Relaxed structures from a DFT study of these cases:
- the reaction Zr* + F* + iPrOH(g) → Zr(OiPr)* + HF(g) at a top Zr atom (originally bonded to 6 F; already out on the surface, 6.4 Å from its lattice site) on fluorinated monoclinic ZrO2(-111), with 18.0 F per nm²
- the reaction Zr(OiPr)* + 3 F* → Zr vacancy + ZrF3(OiPr)(g) at a top Zr atom (originally bonded to 6 F; already out on the surface, 6.4 Å from its lattice site) on fluorinated monoclinic ZrO2(-111), with 18.0 F per nm²
- the reaction Zr* + 4 F* → Zr vacancy + ZrF4(g) at a top Zr atom (originally bonded to 6 F; already out on the surface, 6.4 Å from its lattice site) on fluorinated monoclinic ZrO2(-111), with 18.0 F per nm²
- the reaction Zr* + 4 F* + iPrOH(g) → Zr vacancy + ZrF3(OiPr)(g) + HF(g) at a top Zr atom (originally bonded to 6 F; already out on the surface, 6.4 Å from its lattice site) on fluorinated monoclinic ZrO2(-111), with 18.0 F per nm²
- a top Zr atom (originally bonded to 6 F; already out on the surface, 6.4 Å from its lattice site) carrying 1 OiPr (the surface has 1 F fewer) on fluorinated monoclinic ZrO2(-111), with 18.0 F per nm²

They can include metastable forms and reference structures, such as a clean host or a free molecule. Learned potentials proposed many of the starting structures, and made any amorphous part.

A slab (C3F47H7O49Zr36), relaxed in r2SCAN+rVV10 with the first 48 atoms held:
142
Lattice="11.9703 0 0 -4.9808 11.1149 0 0 0 30" pbc="T T F"
F 9.416 1.998 6.005
F 3.769 5.708 6.004
F -1.879 9.416 6
F 6.556 1.361 6.582
F 0.907 5.067 6.582
F 7.224 8.771 6.582
F 2.499 2.951 6.812
F 8.819 6.657 6.812
F 3.168 10.36 6.813
F -0.054 2.424 6.918
F 6.268 6.127 6.92
F 0.618 9.832 6.919
F 1.662 0.015 7.116
F 7.983 3.722 7.116
F 2.332 7.427 7.116
F 10.669 0.321 7.457
F 5.018 4.027 7.457
F -0.633 7.733 7.457
Zr 9.733 2.516 7.792
Zr 4.082 6.221 7.793
Zr -1.568 9.925 7.79
O 4.276 0.652 7.855
O -1.375 4.358 7.854
O 4.945 8.062 7.856
Zr 6.382 0.217 8.083
Zr 0.73 3.923 8.081
Zr 7.05 7.628 8.082
Zr 3.832 2.529 8.253
Zr -1.818 6.235 8.253
Zr 4.502 9.94 8.254
F 8.421 0.907 8.529
F 2.77 4.612 8.528
F -2.88 8.319 8.529
Zr 0.496 0.382 8.725
Zr 6.815 4.087 8.724
Zr 1.165 7.793 8.724
F 1.828 2.098 8.913
F 8.149 5.802 8.914
F 2.499 9.507 8.915
O 5.924 2.207 8.965
O 0.273 5.912 8.964
O 6.593 9.617 8.966
O -0.662 2.122 9.224
O 5.658 5.827 9.225
O 0.008 9.533 9.225
O 8.57 3.279 9.473
O 2.92 6.984 9.473
O -2.73 10.69 9.473
O 3.849 2.968 10.203
O -1.799 6.666 10.198
O 4.521 10.372 10.194
O 6.656 0.251 10.518
O 1.007 3.95 10.526
O 7.331 7.637 10.512
O 0.223 0.288 10.839
O 6.548 3.994 10.841
O 0.891 7.698 10.839
Zr 5.541 2.033 11.146
Zr -0.086 5.725 11.126
Zr 6.237 9.421 11.115
O 4.245 0.464 11.302
Zr -0.283 2.363 11.343
O -1.402 4.168 11.322
Zr 6.034 6.06 11.339
O 4.928 7.866 11.301
Zr 0.385 9.78 11.342
Zr 8.612 3.539 11.535
Zr 2.957 7.254 11.543
Zr -2.695 10.95 11.546
O 9.716 1.733 11.564
O 4.066 5.447 11.555
O -1.573 9.144 11.582
Zr 8.419 0.166 11.734
Zr -2.88 7.582 11.749
Zr 2.785 3.881 11.769
O 1.776 1.905 12.034
O 2.434 9.325 12.029
O 8.106 5.596 12.057
O 7.319 1.968 12.385
O 1.675 5.672 12.385
O -3.978 9.36 12.357
O 4.491 2.946 12.702
O -1.179 6.637 12.672
O 5.156 10.323 12.657
O -0.267 2.624 13.405
O 6.055 6.28 13.407
O 0.444 10.118 13.415
O 3.352 7.545 13.634
O 2.658 0.08 13.661
O 8.943 3.739 13.703
O 2.372 3.687 13.912
O -3.256 7.393 13.902
F 0.83 7.551 13.933
O 3.104 11.088 13.888
F 0.189 0.081 13.953
Zr 1.485 1.814 14.139
F 6.477 3.769 14.185
Zr 7.813 5.509 14.165
Zr 2.176 9.24 14.162
F -0.122 4.989 14.331
F 6.235 8.661 14.345
F 5.556 1.392 14.507
Zr -1.168 7.077 14.608
Zr 5.191 10.734 14.598
Zr 7.713 1.979 14.699
Zr 4.42 3.387 14.706
Zr 1.91 5.7 14.781
Zr -3.683 9.377 14.796
O 9.779 1.494 14.965
O 3.996 5.307 14.961
O -1.577 8.966 14.979
Zr 4.883 7.108 15.092
Zr -0.738 10.828 15.112
Zr -1.41 3.387 15.156
F 3.233 1.845 15.438
F -2.36 5.6 15.423
F 3.976 9.296 15.451
F 0.324 2.157 15.774
F 6.653 5.962 15.764
F 1.005 9.604 15.768
F 2.676 7.241 15.916
F 0.191 6.655 16.037
F -2.898 10.839 15.99
O 8.496 3.376 16.091
F 6.535 10.313 16.051
F 7.352 0.897 16.237
F 1.811 4.543 16.285
F 8.145 8.219 16.299
F 5.38 3.203 16.373
F -0.86 4.098 16.828
F 4.531 0.171 16.921
F 5.139 7.558 16.913
H 7.212 2.936 17.631
C 8.244 3.277 17.56
H 9.074 1.278 17.744
H 7.687 5.365 17.724
H 9.39 5.025 18.12
C 9.155 2.255 18.215
H 10.194 2.582 18.23
C 8.369 4.651 18.181
H 8.102 4.57 19.237
H 8.833 2.136 19.252

A slab (C3F47H7O49Zr36), relaxed in r2SCAN+rVV10 with the first 48 atoms held:
142
Lattice="11.9703 0 0 -4.9808 11.1149 0 0 0 30" pbc="T T F"
F 9.416 1.998 6.005
F 3.769 5.708 6.004
F -1.879 9.416 6
F 6.556 1.361 6.582
F 0.907 5.067 6.582
F 7.224 8.771 6.582
F 2.499 2.951 6.812
F 8.819 6.657 6.812
F 3.168 10.36 6.813
F -0.054 2.424 6.918
F 6.268 6.127 6.92
F 0.618 9.832 6.919
F 1.662 0.015 7.116
F 7.983 3.722 7.116
F 2.332 7.427 7.116
F 10.669 0.321 7.457
F 5.018 4.027 7.457
F -0.633 7.733 7.457
Zr 9.733 2.516 7.792
Zr 4.082 6.221 7.793
Zr -1.568 9.925 7.79
O 4.276 0.652 7.855
O -1.375 4.358 7.854
O 4.945 8.062 7.856
Zr 6.382 0.217 8.083
Zr 0.73 3.923 8.081
Zr 7.05 7.628 8.082
Zr 3.832 2.529 8.253
Zr -1.818 6.235 8.253
Zr 4.502 9.94 8.254
F 8.421 0.907 8.529
F 2.77 4.612 8.528
F -2.88 8.319 8.529
Zr 0.496 0.382 8.725
Zr 6.815 4.087 8.724
Zr 1.165 7.793 8.724
F 1.828 2.098 8.913
F 8.149 5.802 8.914
F 2.499 9.507 8.915
O 5.924 2.207 8.965
O 0.273 5.912 8.964
O 6.593 9.617 8.966
O -0.662 2.122 9.224
O 5.658 5.827 9.225
O 0.008 9.533 9.225
O 8.57 3.279 9.473
O 2.92 6.984 9.473
O -2.73 10.69 9.473
O 3.855 2.971 10.194
O -1.803 6.663 10.198
O 4.518 10.374 10.206
O 6.66 0.245 10.525
O 1.007 3.941 10.51
O 7.327 7.654 10.526
O 0.227 0.285 10.843
O 6.543 3.996 10.843
O 0.894 7.702 10.838
Zr 5.56 2.021 11.126
Zr -0.086 5.722 11.118
Zr 6.209 9.442 11.15
O 4.248 0.459 11.298
Zr -0.288 2.358 11.331
O -1.39 4.165 11.321
O 4.918 7.872 11.309
Zr 0.387 9.774 11.339
Zr 6.043 6.072 11.358
Zr 2.959 7.249 11.544
Zr -2.686 10.943 11.527
O 9.715 1.742 11.551
Zr 8.605 3.551 11.55
O 4.082 5.441 11.589
O -1.586 9.138 11.566
Zr 2.774 3.881 11.741
Zr -2.887 7.566 11.747
Zr 8.436 0.179 11.77
O 1.788 1.9 12.027
O 2.45 9.319 12.035
O 8.096 5.613 12.057
O 7.316 1.967 12.383
O 1.675 5.665 12.359
O -3.986 9.365 12.396
O 4.45 2.908 12.672
O -1.162 6.633 12.666
O 5.165 10.363 12.709
O -0.261 2.547 13.402
O 6.102 6.404 13.426
O 0.412 10.049 13.402
O 8.97 3.783 13.645
O 2.644 0.043 13.653
O 3.327 7.493 13.657
O 8.034 0 13.917
O 2.385 3.693 13.903
F 6.429 3.851 13.924
O -3.222 7.38 13.917
F 0.852 7.519 13.961
Zr 1.508 1.798 14.124
Zr 2.174 9.239 14.139
F 0.172 0.06 14.18
Zr 7.823 5.492 14.205
F -0.061 4.984 14.33
F 5.54 1.3 14.365
F 6.233 8.798 14.514
Zr 4.45 3.382 14.616
Zr -1.138 7.063 14.603
Zr -3.615 9.373 14.691
Zr 5.099 10.837 14.715
Zr 7.578 2.05 14.753
Zr 1.97 5.704 14.771
O 9.629 1.629 15.026
O 4.057 5.281 14.981
O -1.548 8.949 14.995
Zr -1.365 3.41 15.117
Zr 4.913 7.136 15.116
Zr -0.733 10.815 15.123
F 3.284 1.852 15.412
F -2.31 5.58 15.424
F 3.924 9.274 15.428
F 0.414 2.267 15.763
F 6.653 5.962 15.788
F 1.021 9.632 15.763
F 8.132 3.695 15.858
F 2.717 7.183 15.971
F -2.896 10.84 15.969
F 5.719 2.993 16.084
F 0.181 6.638 16.064
F 7.405 0.937 16.288
F 1.8 4.566 16.296
F 8.063 8.368 16.279
F 6.076 10.622 16.365
F 4.548 0.195 16.918
F 5.153 7.58 16.934
O -1.283 3.712 16.966
H 0.336 3.215 18.104
H 10.634 1.399 18.259
C -0.718 3.467 18.259
H -0.305 5.559 18.564
C 10.521 2.292 18.876
H 9.458 2.52 18.978
C -0.828 4.745 19.065
H -1.877 5.021 19.195
H 10.927 2.076 19.865
H -0.382 4.603 20.05

A slab (C3F47H7O49Zr36), relaxed in r2SCAN+rVV10 with the first 48 atoms held:
142
Lattice="11.9703 0 0 -4.9808 11.1149 0 0 0 30" pbc="T T F"
F 9.416 1.998 6.005
F 3.769 5.708 6.004
F -1.879 9.416 6
F 6.556 1.361 6.582
F 0.907 5.067 6.582
F 7.224 8.771 6.582
F 2.499 2.951 6.812
F 8.819 6.657 6.812
F 3.168 10.36 6.813
F -0.054 2.424 6.918
F 6.268 6.127 6.92
F 0.618 9.832 6.919
F 1.662 0.015 7.116
F 7.983 3.722 7.116
F 2.332 7.427 7.116
F 10.669 0.321 7.457
F 5.018 4.027 7.457
F -0.633 7.733 7.457
Zr 9.733 2.516 7.792
Zr 4.082 6.221 7.793
Zr -1.568 9.925 7.79
O 4.276 0.652 7.855
O -1.375 4.358 7.854
O 4.945 8.062 7.856
Zr 6.382 0.217 8.083
Zr 0.73 3.923 8.081
Zr 7.05 7.628 8.082
Zr 3.832 2.529 8.253
Zr -1.818 6.235 8.253
Zr 4.502 9.94 8.254
F 8.421 0.907 8.529
F 2.77 4.612 8.528
F -2.88 8.319 8.529
Zr 0.496 0.382 8.725
Zr 6.815 4.087 8.724
Zr 1.165 7.793 8.724
F 1.828 2.098 8.913
F 8.149 5.802 8.914
F 2.499 9.507 8.915
O 5.924 2.207 8.965
O 0.273 5.912 8.964
O 6.593 9.617 8.966
O -0.662 2.122 9.224
O 5.658 5.827 9.225
O 0.008 9.533 9.225
O 8.57 3.279 9.473
O 2.92 6.984 9.473
O -2.73 10.69 9.473
O 3.855 2.977 10.193
O -1.804 6.661 10.2
O 4.52 10.373 10.204
O 6.659 0.248 10.525
O 1.008 3.945 10.515
O 7.331 7.648 10.53
O 0.227 0.284 10.842
O 6.545 3.998 10.844
O 0.894 7.703 10.838
Zr 5.548 2.026 11.134
Zr -0.082 5.725 11.12
Zr 6.214 9.438 11.149
O 4.244 0.457 11.283
Zr -0.284 2.359 11.329
O -1.391 4.167 11.325
O 4.921 7.872 11.306
Zr 0.387 9.778 11.34
Zr 6.044 6.069 11.363
Zr 8.608 3.554 11.543
Zr 2.961 7.255 11.544
Zr -2.685 10.94 11.526
O 9.715 1.742 11.553
O 4.083 5.444 11.591
O -1.582 9.135 11.575
Zr 2.783 3.881 11.75
Zr 8.437 0.175 11.759
Zr -2.886 7.561 11.755
O 1.789 1.899 12.02
O 2.446 9.325 12.035
O 8.099 5.603 12.074
O 7.314 1.97 12.381
O 1.679 5.674 12.366
O -3.985 9.36 12.396
O 4.444 2.896 12.678
O -1.163 6.633 12.666
O 5.169 10.358 12.704
O -0.255 2.55 13.395
O 6.099 6.397 13.43
O 0.428 10.098 13.404
O 2.649 0.044 13.647
O 3.329 7.517 13.649
O 8.957 3.751 13.657
O 8.049 0.009 13.915
O 2.375 3.697 13.906
O -3.226 7.374 13.929
F 6.403 3.841 13.959
F 0.839 7.546 13.955
Zr 1.515 1.795 14.114
Zr 2.175 9.251 14.145
F 0.178 0.063 14.163
Zr 7.806 5.481 14.227
F -0.059 4.997 14.32
F 5.553 1.364 14.447
F 6.239 8.799 14.513
Zr -1.148 7.07 14.603
Zr 7.632 2.066 14.683
Zr 4.422 3.403 14.654
Zr -3.609 9.376 14.693
Zr 5.114 10.838 14.705
Zr 1.963 5.727 14.76
O 9.658 1.633 15.023
O 4.031 5.32 14.962
O -1.539 8.963 14.982
Zr -1.336 3.415 15.105
Zr 4.904 7.155 15.118
Zr -0.728 10.836 15.128
F 3.263 1.84 15.41
F -2.304 5.56 15.412
F 3.931 9.292 15.43
F 0.428 2.282 15.758
F 8.031 3.736 15.838
F 6.649 6.012 15.798
F 1.029 9.664 15.767
F 2.68 7.233 15.947
F -2.907 10.844 15.965
F 0.163 6.647 16.062
F 5.507 3.143 16.231
F 7.393 1.049 16.278
F 1.793 4.591 16.288
F 8.078 8.374 16.285
F 6.1 10.619 16.351
F 4.519 0.174 16.938
F 5.11 7.58 16.945
O -1.323 3.679 16.959
H 10.437 1.348 18.214
H 0.216 3.09 18.162
C -0.832 3.389 18.273
H -0.335 5.454 18.634
C 10.322 2.241 18.832
H 9.265 2.511 18.868
C -0.922 4.659 19.093
H -1.961 4.985 19.173
H 10.657 2.001 19.842
H -0.536 4.481 20.098

A slab (C3F47H7O49Zr36), relaxed in r2SCAN+rVV10 with the first 48 atoms held:
142
Lattice="11.9703 0 0 -4.9808 11.1149 0 0 0 30" pbc="T T F"
F 9.416 1.998 6.005
F 3.769 5.708 6.004
F -1.879 9.416 6
F 6.556 1.361 6.582
F 0.907 5.067 6.582
F 7.224 8.771 6.582
F 2.499 2.951 6.812
F 8.819 6.657 6.812
F 3.168 10.36 6.813
F -0.054 2.424 6.918
F 6.268 6.127 6.92
F 0.618 9.832 6.919
F 1.662 0.015 7.116
F 7.983 3.722 7.116
F 2.332 7.427 7.116
F 10.669 0.321 7.457
F 5.018 4.027 7.457
F -0.633 7.733 7.457
Zr 9.733 2.516 7.792
Zr 4.082 6.221 7.793
Zr -1.568 9.925 7.79
O 4.276 0.652 7.855
O -1.375 4.358 7.854
O 4.945 8.062 7.856
Zr 6.382 0.217 8.083
Zr 0.73 3.923 8.081
Zr 7.05 7.628 8.082
Zr 3.832 2.529 8.253
Zr -1.818 6.235 8.253
Zr 4.502 9.94 8.254
F 8.421 0.907 8.529
F 2.77 4.612 8.528
F -2.88 8.319 8.529
Zr 0.496 0.382 8.725
Zr 6.815 4.087 8.724
Zr 1.165 7.793 8.724
F 1.828 2.098 8.913
F 8.149 5.802 8.914
F 2.499 9.507 8.915
O 5.924 2.207 8.965
O 0.273 5.912 8.964
O 6.593 9.617 8.966
O -0.662 2.122 9.224
O 5.658 5.827 9.225
O 0.008 9.533 9.225
O 8.57 3.279 9.473
O 2.92 6.984 9.473
O -2.73 10.69 9.473
O 3.855 2.971 10.194
O -1.803 6.663 10.199
O 4.519 10.374 10.205
O 6.659 0.245 10.525
O 1.007 3.942 10.51
O 7.327 7.654 10.526
O 0.227 0.285 10.843
O 6.543 3.996 10.843
O 0.894 7.701 10.838
Zr 5.559 2.021 11.126
Zr -0.085 5.722 11.118
Zr 6.209 9.442 11.15
O 4.248 0.459 11.298
Zr -0.287 2.358 11.332
O -1.39 4.165 11.321
O 4.918 7.872 11.309
Zr 0.388 9.774 11.339
Zr 6.043 6.072 11.358
Zr 8.605 3.551 11.55
Zr 2.96 7.249 11.544
Zr -2.686 10.943 11.528
O 9.715 1.742 11.551
O 4.082 5.441 11.589
O -1.586 9.138 11.566
Zr 2.774 3.88 11.742
Zr -2.886 7.566 11.748
Zr 8.436 0.179 11.769
O 1.788 1.9 12.026
O 2.45 9.32 12.035
O 8.096 5.612 12.058
O 7.316 1.967 12.383
O 1.675 5.665 12.36
O -3.986 9.365 12.396
O 4.45 2.908 12.672
O -1.162 6.633 12.667
O 5.165 10.363 12.709
O -0.261 2.547 13.402
O 6.101 6.405 13.426
O 0.412 10.049 13.401
O 8.969 3.782 13.645
O 2.645 0.044 13.653
O 3.327 7.495 13.657
O 8.034 0.001 13.917
O 2.384 3.693 13.903
F 6.429 3.851 13.925
O -3.222 7.38 13.918
F 0.852 7.519 13.962
Zr 1.508 1.798 14.124
Zr 2.174 9.24 14.138
F 0.172 0.06 14.178
Zr 7.823 5.493 14.205
F -0.061 4.983 14.331
F 5.54 1.301 14.367
F 6.233 8.798 14.514
Zr 4.449 3.383 14.617
Zr -1.138 7.063 14.604
Zr 7.58 2.051 14.75
Zr -3.616 9.373 14.692
Zr 5.1 10.836 14.714
Zr 1.97 5.704 14.771
O 9.631 1.628 15.025
O 4.056 5.282 14.979
O -1.548 8.949 14.995
Zr -1.365 3.41 15.118
Zr 4.912 7.136 15.116
Zr -0.733 10.815 15.123
F 3.283 1.852 15.413
F -2.31 5.58 15.424
F 3.924 9.275 15.428
F 0.414 2.267 15.763
F 6.652 5.962 15.788
F 1.022 9.633 15.763
F 8.13 3.694 15.858
F 2.718 7.182 15.97
F -2.898 10.839 15.969
F 5.715 2.996 16.086
F 0.181 6.638 16.064
F 7.404 0.94 16.286
F 1.8 4.566 16.295
F 8.064 8.367 16.28
F 6.08 10.621 16.363
F 4.546 0.193 16.919
F 5.154 7.582 16.934
O -1.285 3.71 16.966
H 0.333 3.224 18.11
H 10.649 1.391 18.252
C -0.724 3.466 18.261
H -0.334 5.561 18.576
C 10.522 2.281 18.87
H 9.457 2.498 18.965
C -0.851 4.739 19.072
H -1.902 5.004 19.198
H 10.924 2.068 19.861
H -0.407 4.598 20.058

A slab (C3F47H7O49Zr36), relaxed in r2SCAN+rVV10 with the first 48 atoms held:
142
Lattice="11.9703 0 0 -4.9808 11.1149 0 0 0 30" pbc="T T F"
F 9.416 1.998 6.005
F 3.769 5.708 6.004
F -1.879 9.416 6
F 6.556 1.361 6.582
F 0.907 5.067 6.582
F 7.224 8.771 6.582
F 2.499 2.951 6.812
F 8.819 6.657 6.812
F 3.168 10.36 6.813
F -0.054 2.424 6.918
F 6.268 6.127 6.92
F 0.618 9.832 6.919
F 1.662 0.015 7.116
F 7.983 3.722 7.116
F 2.332 7.427 7.116
F 10.669 0.321 7.457
F 5.018 4.027 7.457
F -0.633 7.733 7.457
Zr 9.733 2.516 7.792
Zr 4.082 6.221 7.793
Zr -1.568 9.925 7.79
O 4.276 0.652 7.855
O -1.375 4.358 7.854
O 4.945 8.062 7.856
Zr 6.382 0.217 8.083
Zr 0.73 3.923 8.081
Zr 7.05 7.628 8.082
Zr 3.832 2.529 8.253
Zr -1.818 6.235 8.253
Zr 4.502 9.94 8.254
F 8.421 0.907 8.529
F 2.77 4.612 8.528
F -2.88 8.319 8.529
Zr 0.496 0.382 8.725
Zr 6.815 4.087 8.724
Zr 1.165 7.793 8.724
F 1.828 2.098 8.913
F 8.149 5.802 8.914
F 2.499 9.507 8.915
O 5.924 2.207 8.965
O 0.273 5.912 8.964
O 6.593 9.617 8.966
O -0.662 2.122 9.224
O 5.658 5.827 9.225
O 0.008 9.533 9.225
O 8.57 3.279 9.473
O 2.92 6.984 9.473
O -2.73 10.69 9.473
O 3.834 2.949 10.223
O -1.801 6.653 10.196
O 4.527 10.409 10.19
O 1.012 3.909 10.545
O 7.341 7.63 10.522
O 6.652 0.265 10.555
O 0.238 0.314 10.815
O 6.551 4 10.826
O 0.887 7.704 10.837
Zr -0.061 5.721 11.146
Zr 6.19 9.431 11.133
Zr 5.531 2.051 11.177
O 4.923 7.855 11.214
Zr -0.269 2.352 11.283
O -1.392 4.158 11.333
Zr 6.035 6.07 11.345
Zr 0.409 9.773 11.348
O 4.243 0.458 11.353
Zr 8.616 3.553 11.483
Zr -2.68 10.961 11.508
O 9.747 1.756 11.589
O 4.098 5.429 11.595
Zr 2.961 7.244 11.55
O -1.578 9.151 11.602
Zr -2.872 7.558 11.737
Zr 8.446 0.162 11.777
Zr 2.804 3.874 11.858
O 2.458 9.328 12.006
O 1.773 1.862 12.139
O 8.084 5.581 12.094
O 1.701 5.67 12.319
O -3.981 9.401 12.303
O 7.353 2.016 12.385
O 4.493 2.914 12.746
O -1.182 6.625 12.661
O 5.172 10.29 12.685
F -0.213 2.679 13.361
O 6.056 6.452 13.423
O 0.499 10.079 13.407
F 8.912 3.792 13.649
O 3.473 7.631 13.573
O -2.317 11.069 13.812
O 8.096 0.016 13.897
O -3.261 7.451 13.889
O 2.365 3.703 14.013
F 0.864 7.541 13.985
Zr 1.459 1.744 14.244
Zr 7.68 5.512 14.217
Zr 2.26 9.211 14.156
O 0.217 0.126 14.25
F -0.031 5.075 14.326
O 6.522 3.828 14.433
Zr -3.545 9.449 14.476
F 5.617 1.362 14.605
Zr -1.175 6.953 14.629
Zr 7.716 2.069 14.659
Zr 5.246 10.929 14.702
O 9.77 1.735 14.822
Zr 4.51 3.441 14.809
F 6.355 8.842 14.795
O 4.003 5.369 15.036
Zr 1.84 5.608 15.003
O -1.507 8.916 14.996
Zr 4.859 7.196 15.127
Zr -0.598 10.76 15.088
F 3.252 1.72 15.393
F -2.527 5.666 15.448
F 4.038 9.333 15.428
F 6.765 6.328 15.826
F 2.612 7.372 15.819
F 1.162 9.773 15.803
F 0.404 2.22 15.935
F 0.176 6.645 16.128
F 8.514 3.376 16.181
F 7.537 1.048 16.287
F -3.645 9.845 16.35
F 5.063 3.103 16.606
F 1.893 4.556 16.557
O 10.556 0.261 16.726
Zr 10.315 2.445 16.766
F 4.925 7.486 17.011
F -0.891 10.902 16.951
F -0.867 4.15 17.058
H 6.23 9.567 17.463
H 3.798 9.792 17.936
C 5.84 10.496 17.883
H 0.802 0.266 18.175
F 9.62 2.236 18.513
C 4.541 10.218 18.608
C 11.882 0.019 18.754
H 9.121 0.009 19.058
H 11.496 0.911 19.252
H 4.73 9.485 19.395
H 7.2 10.431 19.532

A slab (C3F47H7O49Zr36), relaxed in r2SCAN+rVV10 with the first 48 atoms held:
142
Lattice="11.9703 0 0 -4.9808 11.1149 0 0 0 30" pbc="T T F"
F 9.416 1.998 6.005
F 3.769 5.708 6.004
F -1.879 9.416 6
F 6.556 1.361 6.582
F 0.907 5.067 6.582
F 7.224 8.771 6.582
F 2.499 2.951 6.812
F 8.819 6.657 6.812
F 3.168 10.36 6.813
F -0.054 2.424 6.918
F 6.268 6.127 6.92
F 0.618 9.832 6.919
F 1.662 0.015 7.116
F 7.983 3.722 7.116
F 2.332 7.427 7.116
F 10.669 0.321 7.457
F 5.018 4.027 7.457
F -0.633 7.733 7.457
Zr 9.733 2.516 7.792
Zr 4.082 6.221 7.793
Zr -1.568 9.925 7.79
O 4.276 0.652 7.855
O -1.375 4.358 7.854
O 4.945 8.062 7.856
Zr 6.382 0.217 8.083
Zr 0.73 3.923 8.081
Zr 7.05 7.628 8.082
Zr 3.832 2.529 8.253
Zr -1.818 6.235 8.253
Zr 4.502 9.94 8.254
F 8.421 0.907 8.529
F 2.77 4.612 8.528
F -2.88 8.319 8.529
Zr 0.496 0.382 8.725
Zr 6.815 4.087 8.724
Zr 1.165 7.793 8.724
F 1.828 2.098 8.913
F 8.149 5.802 8.914
F 2.499 9.507 8.915
O 5.924 2.207 8.965
O 0.273 5.912 8.964
O 6.593 9.617 8.966
O -0.662 2.122 9.224
O 5.658 5.827 9.225
O 0.008 9.533 9.225
O 8.57 3.279 9.473
O 2.92 6.984 9.473
O -2.73 10.69 9.473
O 3.84 2.951 10.201
O -1.811 6.655 10.206
O 4.531 10.414 10.19
O 6.664 0.236 10.534
O 1.012 3.934 10.527
O 7.327 7.64 10.548
O 0.231 0.308 10.823
O 6.547 4.007 10.817
O 0.9 7.701 10.844
Zr 5.57 2.019 11.127
Zr -0.107 5.743 11.153
Zr 6.201 9.443 11.155
O 4.258 0.458 11.302
Zr -0.274 2.356 11.281
O -1.392 4.157 11.301
O 4.903 7.867 11.262
Zr 0.391 9.773 11.346
Zr 6.034 6.077 11.351
Zr 8.601 3.555 11.494
Zr 2.96 7.249 11.538
Zr -2.687 10.958 11.531
O 9.774 1.768 11.628
O 4.067 5.434 11.602
O -1.587 9.145 11.552
Zr 8.453 0.178 11.78
Zr 2.774 3.855 11.784
Zr -2.869 7.576 11.783
O 2.47 9.323 12.039
O 1.728 1.901 12.127
O 8.085 5.591 12.079
O 7.384 1.999 12.316
O 1.649 5.661 12.395
O -3.979 9.396 12.355
O 4.489 2.907 12.656
O -1.142 6.643 12.706
O 5.131 10.31 12.677
F -0.217 2.782 13.418
O 6.057 6.473 13.42
O 0.424 9.966 13.408
O 2.741 0.034 13.625
F 9.198 3.943 13.625
O 3.294 7.456 13.65
O 8.06 0.041 13.926
O 2.45 3.71 13.932
O -3.243 7.456 13.926
O 6.611 3.821 14.042
O 0.173 0.2 14.149
Zr 2.203 9.236 14.142
Zr 7.677 5.534 14.189
F 0.835 7.47 14.24
F 5.625 1.234 14.312
Zr 1.565 1.679 14.255
F 6.24 8.839 14.545
Zr 4.656 3.448 14.585
F -0.12 5.055 14.602
Zr -3.647 9.53 14.631
Zr 2.076 5.672 14.681
Zr -1.233 7.134 14.712
Zr 5.217 10.952 14.694
O 9.701 1.778 14.932
Zr 7.57 1.998 14.852
O 4.138 5.314 15.037
O -1.594 9.051 15.051
Zr -0.681 10.835 15.143
Zr 4.886 7.234 15.2
F 3.441 1.88 15.34
F 3.981 9.296 15.357
Zr -1.413 3.551 15.538
F -2.438 5.588 15.457
F 0.405 2.463 15.769
F 6.691 6.163 15.834
F 1.101 9.745 15.774
F 2.028 0.023 15.887
F 8.374 3.598 15.94
F 2.736 7.213 15.957
F 5.811 2.825 16.132
F 1.73 4.785 16.339
F 8.04 8.659 16.304
F 7.524 0.892 16.394
F -0.377 6.876 16.424
F 5.896 10.733 16.474
F 4.483 0.145 16.974
F 5.084 7.62 17.032
O -1.273 3.713 17.36
H 1.018 2.927 18.519
H -0.227 1.664 18.631
H 0.355 5.372 18.675
C -0.977 3.688 18.77
C 0.087 2.638 19.01
H -1.337 5.809 18.954
C -0.562 5.081 19.189
H 10.055 3.402 19.256
H 0.273 2.548 20.081
H -0.384 5.097 20.265
